With DFT-PBEsol, we obtain for Sc2GeTe (R-3m) a density of states within about 0.4 eV of the Fermi level of 0.247 states/eV per atom.